DFT results

r²SCAN with HSE06 band edges run on Sr9Cu2Zn4O14 [C2/m, monoclinic], missing Cu atom finished: zero-phonon line for electron capture in charge state 0 = 2.72 eV, relaxation energy E_rel (electron capture, initial charge 0) = 0.80 eV, mean phonon energy of the q → q − 1 electron-capture transition with q = 0 = 42 meV, Huang–Rhys factor (lower bound) for electron capture in the 0 charge state = 19.2, classical NMP barrier (e⁻ capture, initial charge state 0) = 1.14 eV, luminescence peak if a centre of charge 0 captures an electron radiatively = 1.91 eV
hybrid DFT (HSE06) run on BaTm2S4 [Pnma], (001) surface, ending in S over BaS, from the bulk band edges (remark: 4f levels left out) finished: ionization potential (IP) = 6.09 eV
DFT (r2SCAN) run on Cu2(AsO4)Cl [P21/m], (100) surface, ending in half a plane of Cu over Cl finished: surface energy = 0.46 J m-2
DFT (r2SCAN) run on MnCoAl12 [Amm2, orthorhombic], (011) surface, 2 Al termination above 2 Al, Al and Co finished: electron work function = 4.27 eV
r²SCAN with HSE06 band edges run on Cu2Ga2SeS3 [C2, monoclinic], substitutional F on the S site, Wyckoff position 4c at (0.25, 0.24, 0.25), growth conditions giving the defect its lowest formation energy finished: E_form (EF at midgap) = 1.58 eV
r²SCAN+rVV10 run on AgCu2SbTe4 [I-42m], (112) surface, ending in 2 Te over 2 Te and AgCu2Sb finished: electron work function = 5.49 eV
DFT (r2SCAN) run on YMg2Pt [Cmcm, orthorhombic], (010) surface, Y termination above 2 Mg finished: electron work function = 2.91 eV
DFT (r2SCAN) run on Sr3Si4P6 [P21/m, monoclinic], (011) surface, Sr termination above Sr and SiP2 finished: isotropic surface stress f (tensile positive) = 0.0 N/m